Calculated properties

- ordered BeS0.5Se0.5 (I-42d): PET-OMAD-S (machine-learned potential) shear modulus (Hill average) 56.92 GPa, Young's modulus (Hill average) 139.3 GPa, elastic constant C11 137.9 GPa, elastic constant C12 56.31 GPa, elastic constant C13 57.26 GPa, elastic constant C33 137.3 GPa
- NaSe4TaTl2 (I-42m): PET-OMat-S (machine-learned potential) shear modulus (Hill average) 4.06 GPa, Young's modulus (Hill average) 11.41 GPa, elastic constant C11 39.41 GPa, elastic constant C12 13.44 GPa, elastic constant C13 9.90 GPa, elastic constant C33 34.81 GPa
- Nb2VSiGe5 (C2): PET-MAD-S 1.6 (machine-learned potential) shear modulus (Hill average) 113.9 GPa, Young's modulus (Hill average) 269.0 GPa, Poisson's ratio (Hill average) 0.181, longitudinal speed of sound in a polycrystal 6.222 km/s, transverse speed of sound in a polycrystal 3.882 km/s, elastic Debye temperature 512.5 K
- Li8O16Se3W (P2): PET-OMat-S (machine-learned potential) shear modulus (Hill average) 42.42 GPa, Young's modulus (Hill average) 106.5 GPa, Poisson's ratio (Hill average) 0.256, longitudinal speed of sound in a polycrystal 5.564 km/s, transverse speed of sound in a polycrystal 3.188 km/s, elastic Debye temperature 483.0 K
- Ac2H4Se (R-3m), in the Ac2SH4 lattice: DFT-r2SCAN shear modulus (Hill average) 42.36 GPa, Young's modulus (Hill average) 107.2 GPa, elastic constant C11 150.6 GPa, elastic constant C12 47.44 GPa, elastic constant C13 37.81 GPa
- ordered Hg0.375Zn0.625S0.75Te0.25 (P3m1): DFT-PBEsol shear modulus (Hill average) 21.78 GPa, Young's modulus (Hill average) 58.42 GPa, elastic constant C11 88.16 GPa, elastic constant C12 48.05 GPa, elastic constant C13 41.53 GPa, elastic constant C33 114.7 GPa
- BLiN2Zn (I-4m2): PET-OMAD-S (machine-learned potential) shear modulus (Hill average) 26.25 GPa, Young's modulus (Hill average) 72.11 GPa, elastic constant C11 128.9 GPa, elastic constant C12 52.38 GPa, elastic constant C13 80.83 GPa, elastic constant C33 216.0 GPa
- Co8Ga (I4/mmm): MACE-MPA-0 (machine-learned potential) shear modulus (Hill average) 85.10 GPa, Young's modulus (Hill average) 220.6 GPa, elastic constant C11 312.0 GPa, elastic constant C12 80.19 GPa, elastic constant C13 144.2 GPa, elastic constant C33 259.5 GPa
- AgAl4CoPt2 (Pmmm): MACE-MPA-0 (machine-learned potential) shear modulus (Hill average) 48.55 GPa, Young's modulus (Hill average) 132.8 GPa, Poisson's ratio (Hill average) 0.368, longitudinal speed of sound in a polycrystal 4.892 km/s, transverse speed of sound in a polycrystal 2.236 km/s, elastic Debye temperature 309.8 K
- ScGa2Al2 (I4/mmm): SevenNet-l3i5 (machine-learned potential) shear modulus (Hill average) 6.23 GPa, Young's modulus (Hill average) 18.17 GPa, elastic constant C11 83.55 GPa, elastic constant C12 78.17 GPa, elastic constant C13 55.42 GPa, elastic constant C33 94.68 GPa
- ordered Hg0.4Zn0.6Se (R3m): SevenNet-0 (machine-learned potential) shear modulus (Hill average) 14.70 GPa, Young's modulus (Hill average) 40.10 GPa, elastic constant C11 70.72 GPa, elastic constant C12 38.34 GPa, elastic constant C13 34.37 GPa, elastic constant C33 89.18 GPa
- ordered Hg0.25Cd0.75S0.25Te0.75 (R3m): Stillinger-Weber (force field) shear modulus (Hill average) 21.29 GPa, Young's modulus (Hill average) 55.41 GPa, elastic constant C11 76.91 GPa, elastic constant C12 32.27 GPa, elastic constant C13 29.79 GPa, elastic constant C33 81.28 GPa
- InLi2S4Sc (P222_1): MACE-MPA-0 (machine-learned potential) shear modulus (Hill average) 14.88 GPa, Young's modulus (Hill average) 39.09 GPa, Poisson's ratio (Hill average) 0.314, longitudinal speed of sound in a polycrystal 4.535 km/s, transverse speed of sound in a polycrystal 2.362 km/s, elastic Debye temperature 274.7 K
- Au4Ni3 (Cm): PET-OMat-S (machine-learned potential) shear modulus (Hill average) 29.34 GPa, Young's modulus (Hill average) 82.80 GPa, Poisson's ratio (Hill average) 0.411, longitudinal speed of sound in a polycrystal 3.557 km/s, transverse speed of sound in a polycrystal 1.384 km/s, elastic Debye temperature 189.7 K
- C2H16Ga9N (P21): PET-OMat-S+D3(BJ) (machine-learned potential) shear modulus (Hill average) 6.43 GPa, Young's modulus (Hill average) 15.24 GPa, Poisson's ratio (Hill average) 0.185
- HgZn4S3Se2 (Imm2): PET-OMat-S (machine-learned potential) shear modulus (Hill average) 27.27 GPa, Young's modulus (Hill average) 70.90 GPa, Poisson's ratio (Hill average) 0.300, longitudinal speed of sound in a polycrystal 4.277 km/s, transverse speed of sound in a polycrystal 2.287 km/s, elastic Debye temperature 268.1 K